Calculated properties

We ran ωB97X-D3(BJ) on the transition state of the gas-phase reaction CoCp(CO)2 + SiH(NH2)3 → CoH(CO)2 + Si(NH2)3(cyclo[CHCHCHCHCH]) (triplet path; second reactant: a molecular model of a hydride on nitride; surface modeled: silicon nitride) (remark: another of the model's groups binds in the highest saddle, which may lie too low) and found that its Si-C distance (forming bond) is 2.28 Å and its Si-C Mayer bond order (forming bond) is 0.47.